First-principles data

Formula, Space group, Functional, Energy of mixing from Rh5NiAl6 and Co5NiAl6 in the Immm structure [meV/atom]
Co3Rh2NiAl6, Immm, PBEsol, 17.08